{"formula": "lutetium-doped wurtzite GaN (8.33% of cation sites)", "case": "(0001)-oriented film at +3% biaxial strain, single Ga44Lu4N48 special quasirandom structure, monodomain", "xc": "PBEsol", "remark": "not checked against measurements", "piezoelectric coefficient e33 [C m⁻²]": 1.53, "piezoelectric coefficient e31 [C m⁻²]": -0.23, "piezoelectric coefficient e15 [C m⁻²]": -0.12, "effective piezoelectric stress coefficient e31,f of a clamped film [C m⁻²]": -0.74}
{"formula": "indium-doped wurtzite GaN (8.33% of cation sites)", "case": "(0001)-oriented film at -1% biaxial strain, single Ga44In4N48 special quasirandom structure, monodomain", "xc": "r²SCAN+rVV10", "remark": "not checked against measurements", "piezoelectric coefficient e33 [C m⁻²]": 0.73, "piezoelectric coefficient e31 [C m⁻²]": -0.56, "piezoelectric coefficient e15 [C m⁻²]": -0.38, "effective piezoelectric stress coefficient e31,f of a clamped film [C m⁻²]": -0.75}
{"formula": "polar orthorhombic Hf0.5Zr0.5O2 (space group 29) with cation-site Ca at 3.12% and compensating O vacancies on 1.56% of the O sublattice", "case": "zero external stress, one Zr16Hf15CaO63 SQS supercell, one domain, index 1 for the long axis and 3 for the polar axis, pointing along P relative to fluorite", "xc": "HSE06", "remark": "not checked against measurements", "piezoelectric coefficient e33 [C m⁻²]": -1.16, "piezoelectric coefficient e31 [C m⁻²]": -1.61, "piezoelectric coefficient e32 [C m⁻²]": -1.52, "piezoelectric coefficient e15 [C m⁻²]": -0.26, "piezoelectric coefficient e24 [C m⁻²]": 0.55}
{"formula": "gallium-doped wurtzite Al0.67Sc0.33N (33.3% of cation sites)", "case": "cell and ions relaxed to zero stress, one Sc16Al16Ga16N48 SQS cell, single ferroelectric domain", "xc": "PBEsol", "remark": "not checked against measurements", "piezoelectric coefficient e33 [C m⁻²]": 2.12, "piezoelectric coefficient e31 [C m⁻²]": -0.65, "piezoelectric coefficient e15 [C m⁻²]": -0.27, "effective piezoelectric stress coefficient e31,f of a clamped film [C m⁻²]": -1.93}
{"formula": "wurtzite ZnO with Mg on 50% of the cation sites", "case": "(0001) film at +3% biaxial strain, one quasi-random Zn24Mg24O48 cell, single domain", "xc": "LDA", "remark": "not checked against measurements", "piezoelectric coefficient e33 [C m⁻²]": 2.63, "piezoelectric coefficient e31 [C m⁻²]": -0.66, "piezoelectric coefficient e15 [C m⁻²]": -0.33, "effective piezoelectric stress coefficient e31,f of a clamped film [C m⁻²]": -4.18}
{"formula": "Li/In co-substituted wurtzite ZnO with cation-site fractions of 8.33% Li and 8.33% In", "case": "cell and ions relaxed to zero stress, one Zn40Li4In4O48 SQS cell, single ferroelectric domain", "xc": "r²SCAN", "remark": "not checked against measurements", "piezoelectric coefficient e33 [C m⁻²]": 1.26, "piezoelectric coefficient e31 [C m⁻²]": -0.70, "piezoelectric coefficient e15 [C m⁻²]": -0.50, "effective piezoelectric stress coefficient e31,f of a clamped film [C m⁻²]": -1.42}
{"formula": "polar orthorhombic (Pca21) HfO2 with Gd on 6.25% of the cation sites and compensating vacancies on 1.56% of the O sites", "case": "(111) film at +2% biaxial strain, one quasi-random Hf30Gd2O63 cell, single domain, axis 1 the long one and 3 along the polarization as counted from fluorite", "xc": "PBEsol", "remark": "not checked against measurements", "piezoelectric coefficient e33 [C m⁻²]": -1.43, "piezoelectric coefficient e31 [C m⁻²]": -2.44, "piezoelectric coefficient e32 [C m⁻²]": -1.76, "piezoelectric coefficient e15 [C m⁻²]": -0.41, "piezoelectric coefficient e24 [C m⁻²]": 0.66}
{"formula": "wurtzite GaN with Be on 4.17% of the cation sites and Ti on 4.17% of the cation sites", "case": "stress-free, one quasi-random Ga44Be2Ti2N48 cell, single domain", "xc": "LDA", "remark": "not checked against measurements", "piezoelectric coefficient e33 [C m⁻²]": 0.80, "piezoelectric coefficient e31 [C m⁻²]": -0.42, "piezoelectric coefficient e15 [C m⁻²]": -0.28, "effective piezoelectric stress coefficient e31,f of a clamped film [C m⁻²]": -0.63}
{"formula": "polar orthorhombic Hf0.5Zr0.5O2 (space group 29) with cation-site Sc at 12.5% and compensating O vacancies on 3.12% of the O sublattice", "case": "(111) film, +2% biaxial strain, Hf14Zr14Sc4O62 SQS cell, single domain, axis 1 = long axis, axis 3 ∥ P (fluorite reference)", "xc": "r²SCAN+rVV10", "remark": "not checked against measurements; the polar phase is strongly distorted; functionals disagree widely", "piezoelectric coefficient e33 [C m⁻²]": -0.23}
{"formula": "ZrO2 in the polar orthorhombic Pca2_1 structure with La replacing 6.25% and Y replacing 6.25% of the cations, charge-balanced by vacancies on 3.12% of the O sites", "case": "zero external stress, one Zr28La2Y2O62 SQS supercell, one domain, index 1 for the long axis and 3 for the polar axis, pointing along P relative to fluorite", "xc": "PBEsol", "remark": "not checked against measurements; the polar phase is strongly distorted; functionals disagree widely", "piezoelectric coefficient e33 [C m⁻²]": 0.11}
{"formula": "In/Y co-substituted wurtzite AlN with cation-site fractions of 4.17% In and 4.17% Y", "case": "cell and ions relaxed to zero stress, one Al44In2Y2N48 SQS cell, single ferroelectric domain", "xc": "r²SCAN+rVV10", "remark": "not checked against measurements", "piezoelectric coefficient e33 [C m⁻²]": 1.56, "piezoelectric coefficient e31 [C m⁻²]": -0.62, "piezoelectric coefficient e15 [C m⁻²]": -0.34, "effective piezoelectric stress coefficient e31,f of a clamped film [C m⁻²]": -1.12}
{"formula": "ZnO (wurtzite), Ti content 2.08% of cation sites, compensating cation vacancies 2.08% of cation sites", "case": "cell and ions relaxed to zero stress, one Zn46TiO48 SQS cell, single ferroelectric domain", "xc": "HSE06", "remark": "not checked against measurements", "piezoelectric coefficient e33 [C m⁻²]": 1.14, "piezoelectric coefficient e31 [C m⁻²]": -0.56, "piezoelectric coefficient e15 [C m⁻²]": -0.41, "effective piezoelectric stress coefficient e31,f of a clamped film [C m⁻²]": -1.10}
{"formula": "indium-doped wurtzite Ga0.75Sc0.25N (4.17% of cation sites)", "case": "cell and ions relaxed to zero stress, one Ga34Sc12In2N48 SQS cell, single ferroelectric domain", "xc": "PBEsol", "remark": "not checked against measurements", "piezoelectric coefficient e33 [C m⁻²]": 1.48, "piezoelectric coefficient e31 [C m⁻²]": -0.51, "piezoelectric coefficient e15 [C m⁻²]": -0.28, "effective piezoelectric stress coefficient e31,f of a clamped film [C m⁻²]": -1.19}
{"formula": "dysprosium-doped wurtzite AlN (25% of cation sites)", "case": "cell and ions relaxed to zero stress, one Al36Dy12N48 SQS cell, single ferroelectric domain", "xc": "LDA", "remark": "not checked against measurements", "piezoelectric coefficient e33 [C m⁻²]": 2.02, "piezoelectric coefficient e31 [C m⁻²]": -0.78, "piezoelectric coefficient e15 [C m⁻²]": -0.43, "effective piezoelectric stress coefficient e31,f of a clamped film [C m⁻²]": -1.76}
{"formula": "polar orthorhombic (Pca21) ZrO2", "case": "(001) film at 0% biaxial strain, single domain, axis 1 the long one and 3 along the polarization as counted from fluorite", "xc": "r²SCAN+rVV10", "remark": "not checked against measurements", "piezoelectric coefficient e33 [C m⁻²]": -1.66, "piezoelectric coefficient e31 [C m⁻²]": -1.67, "piezoelectric coefficient e32 [C m⁻²]": -1.91, "piezoelectric coefficient e15 [C m⁻²]": -0.26, "piezoelectric coefficient e24 [C m⁻²]": 0.73}
{"formula": "B/La co-substituted wurtzite AlN with cation-site fractions of 8.33% B and 8.33% La", "case": "cell and ions relaxed to zero stress, one Al40B4La4N48 SQS cell, single ferroelectric domain", "xc": "LDA", "remark": "not checked against measurements", "piezoelectric coefficient e33 [C m⁻²]": 1.80, "piezoelectric coefficient e31 [C m⁻²]": -0.54, "piezoelectric coefficient e15 [C m⁻²]": -0.51, "effective piezoelectric stress coefficient e31,f of a clamped film [C m⁻²]": -1.23}
{"formula": "yttrium-doped wurtzite GaN (8.33% of cation sites)", "case": "cell and ions relaxed to zero stress, one Ga44Y4N48 SQS cell, single ferroelectric domain", "xc": "r²SCAN+rVV10", "remark": "not checked against measurements", "piezoelectric coefficient e33 [C m⁻²]": 1.13, "piezoelectric coefficient e31 [C m⁻²]": -0.52, "piezoelectric coefficient e15 [C m⁻²]": -0.32, "effective piezoelectric stress coefficient e31,f of a clamped film [C m⁻²]": -0.89}
{"formula": "Sr/Sn co-substituted wurtzite AlN with cation-site fractions of 12.5% Sr and 12.5% Sn", "case": "cell and ions relaxed to zero stress, one Al36Sr6Sn6N48 SQS cell, single ferroelectric domain", "xc": "HSE06", "remark": "not checked against measurements", "piezoelectric coefficient e33 [C m⁻²]": 1.10, "piezoelectric coefficient e31 [C m⁻²]": -0.51, "piezoelectric coefficient e15 [C m⁻²]": -0.36, "effective piezoelectric stress coefficient e31,f of a clamped film [C m⁻²]": -0.89}
{"formula": "polar orthorhombic (Pca21) HfO2 with Gd on 6.25% of the cation sites, Ti on 3.12% of the cation sites and compensating vacancies on 1.56% of the O sites", "case": "stress-free, one quasi-random Hf29Gd2TiO63 cell, single domain, axis 1 the long one and 3 along the polarization as counted from fluorite", "xc": "PBEsol", "remark": "not checked against measurements", "piezoelectric coefficient e33 [C m⁻²]": -1.15, "piezoelectric coefficient e31 [C m⁻²]": -1.47, "piezoelectric coefficient e32 [C m⁻²]": -1.28, "piezoelectric coefficient e15 [C m⁻²]": -0.16, "piezoelectric coefficient e24 [C m⁻²]": 0.73}
{"formula": "neodymium-doped wurtzite AlN (4.17% of cation sites)", "case": "cell and ions relaxed to zero stress, one Al46Nd2N48 SQS cell, single ferroelectric domain", "xc": "r²SCAN", "remark": "not checked against measurements", "piezoelectric coefficient e33 [C m⁻²]": 1.47, "piezoelectric coefficient e31 [C m⁻²]": -0.56, "piezoelectric coefficient e15 [C m⁻²]": -0.36, "effective piezoelectric stress coefficient e31,f of a clamped film [C m⁻²]": -1.00}
{"formula": "polar orthorhombic ZrO2 (space group 29) with cation-site Sr at 3.12% and compensating O vacancies on 1.56% of the O sublattice", "case": "(001) film, -1% biaxial strain, Zr31SrO63 SQS cell, single domain, axis 1 = long axis, axis 3 ∥ P (fluorite reference)", "xc": "r²SCAN+rVV10", "remark": "not checked against measurements", "piezoelectric coefficient e33 [C m⁻²]": -1.33, "piezoelectric coefficient e31 [C m⁻²]": -1.07, "piezoelectric coefficient e32 [C m⁻²]": -2.00, "piezoelectric coefficient e15 [C m⁻²]": -0.14, "piezoelectric coefficient e24 [C m⁻²]": 0.70}
{"formula": "wurtzite GaN with Zn on 8.33% of the cation sites and Ge on 8.33% of the cation sites", "case": "stress-free, one quasi-random Ga40Zn4Ge4N48 cell, single domain", "xc": "PBEsol", "remark": "not checked against measurements", "piezoelectric coefficient e33 [C m⁻²]": 0.72, "piezoelectric coefficient e31 [C m⁻²]": -0.43, "piezoelectric coefficient e15 [C m⁻²]": -0.28, "effective piezoelectric stress coefficient e31,f of a clamped film [C m⁻²]": -0.61}
{"formula": "yttrium-doped wurtzite GaN (16.7% of cation sites)", "case": "(0001)-oriented film at -2% biaxial strain, single Ga40Y8N48 special quasirandom structure, monodomain", "xc": "r²SCAN+rVV10", "remark": "not checked against measurements", "piezoelectric coefficient e33 [C m⁻²]": 0.90, "piezoelectric coefficient e31 [C m⁻²]": -0.70, "piezoelectric coefficient e15 [C m⁻²]": -0.51, "effective piezoelectric stress coefficient e31,f of a clamped film [C m⁻²]": -1.05}
{"formula": "indium-doped wurtzite GaN (16.7% of cation sites)", "case": "(0001)-oriented film at -3% biaxial strain, single Ga40In8N48 special quasirandom structure, monodomain", "xc": "r²SCAN+rVV10", "remark": "not checked against measurements", "piezoelectric coefficient e33 [C m⁻²]": 0.56, "piezoelectric coefficient e31 [C m⁻²]": -0.76, "piezoelectric coefficient e15 [C m⁻²]": -0.51, "effective piezoelectric stress coefficient e31,f of a clamped film [C m⁻²]": -0.91}
{"formula": "Ca/Ge co-substituted wurtzite AlN with cation-site fractions of 8.33% Ca and 8.33% Ge", "case": "cell and ions relaxed to zero stress, one Al40Ca4Ge4N48 SQS cell, single ferroelectric domain", "xc": "r²SCAN+rVV10", "remark": "not checked against measurements", "piezoelectric coefficient e33 [C m⁻²]": 1.44, "piezoelectric coefficient e31 [C m⁻²]": -0.54, "piezoelectric coefficient e15 [C m⁻²]": -0.37, "effective piezoelectric stress coefficient e31,f of a clamped film [C m⁻²]": -1.01}
{"formula": "polar orthorhombic Hf0.5Zr0.5O2 (space group 29) with cation-site Ca at 3.12% and compensating O vacancies on 1.56% of the O sublattice", "case": "(001) film, -3% biaxial strain, Zr16Hf15CaO63 SQS cell, single domain, axis 1 = long axis, axis 3 ∥ P (fluorite reference)", "xc": "r²SCAN+rVV10", "remark": "not checked against measurements; functionals disagree widely", "piezoelectric coefficient e33 [C m⁻²]": -0.49}
{"formula": "wurtzite-type GaN containing O at 12.5% of anion sites and charge-balancing cation vacancies at 4.17% of cation sites", "case": "σ = 0, Ga46N42O6 supercell, monodomain", "xc": "HSE06", "remark": "not checked against measurements", "piezoelectric coefficient e33 [C m⁻²]": 0.78, "piezoelectric coefficient e31 [C m⁻²]": -0.41, "piezoelectric coefficient e15 [C m⁻²]": -0.30, "effective piezoelectric stress coefficient e31,f of a clamped film [C m⁻²]": -0.61}
{"formula": "lutetium-doped wurtzite AlN (16.7% of cation sites)", "case": "(0001)-oriented film at +1% biaxial strain, single Al40Lu8N48 special quasirandom structure, monodomain", "xc": "r²SCAN", "remark": "not checked against measurements", "piezoelectric coefficient e33 [C m⁻²]": 2.04, "piezoelectric coefficient e31 [C m⁻²]": -0.63, "piezoelectric coefficient e15 [C m⁻²]": -0.23, "effective piezoelectric stress coefficient e31,f of a clamped film [C m⁻²]": -1.52}
{"formula": "Hf0.5Zr0.5O2:Sn (polar orthorhombic, Pca2_1) with Sn on 6.25% of cation sites and 1.56% of O sites vacant, the vacancies uncompensated", "case": "zero external stress, one Hf15Zr15Sn2O63 SQS supercell, one domain, index 1 for the long axis and 3 for the polar axis, pointing along P relative to fluorite", "xc": "HSE06", "remark": "not checked against measurements", "piezoelectric coefficient e33 [C m⁻²]": -1.39, "piezoelectric coefficient e31 [C m⁻²]": -2.45, "piezoelectric coefficient e32 [C m⁻²]": -1.76, "piezoelectric coefficient e15 [C m⁻²]": -0.42, "piezoelectric coefficient e24 [C m⁻²]": 0.53}
{"formula": "In/Lu co-substituted wurtzite AlN with cation-site fractions of 8.33% In and 8.33% Lu", "case": "cell and ions relaxed to zero stress, one Al40In4Lu4N48 SQS cell, single ferroelectric domain", "xc": "r²SCAN+rVV10", "remark": "not checked against measurements", "piezoelectric coefficient e33 [C m⁻²]": 1.56, "piezoelectric coefficient e31 [C m⁻²]": -0.62, "piezoelectric coefficient e15 [C m⁻²]": -0.34, "effective piezoelectric stress coefficient e31,f of a clamped film [C m⁻²]": -1.16}
{"formula": "HfO2 in the polar orthorhombic Pca2_1 structure with Al replacing 6.25% and Y replacing 6.25% of the cations, charge-balanced by vacancies on 3.12% of the O sites", "case": "zero external stress, one Hf28Al2Y2O62 SQS supercell, one domain, index 1 for the long axis and 3 for the polar axis, pointing along P relative to fluorite", "xc": "PBEsol", "remark": "not checked against measurements; the polar phase is strongly distorted", "piezoelectric coefficient e33 [C m⁻²]": -0.89, "piezoelectric coefficient e31 [C m⁻²]": -0.41, "piezoelectric coefficient e32 [C m⁻²]": -0.90, "piezoelectric coefficient e15 [C m⁻²]": 0.23, "piezoelectric coefficient e24 [C m⁻²]": 1.26}
{"formula": "polar orthorhombic (Pca21) HfO2 with Ca on 6.25% of the cation sites and compensating vacancies on 3.12% of the O sites", "case": "(001) film at 0% biaxial strain, one quasi-random Hf30Ca2O62 cell, single domain, axis 1 the long one and 3 along the polarization as counted from fluorite", "xc": "r²SCAN", "remark": "not checked against measurements", "piezoelectric coefficient e33 [C m⁻²]": -1.06, "piezoelectric coefficient e31 [C m⁻²]": -1.38, "piezoelectric coefficient e32 [C m⁻²]": -1.40, "piezoelectric coefficient e15 [C m⁻²]": -0.25, "piezoelectric coefficient e24 [C m⁻²]": 0.51}